HfTi2N2O (I4mm) was studied in MACE-MPA-0 (machine-learned potential), where its cell volume per atom equals 10.6 Å3/atom.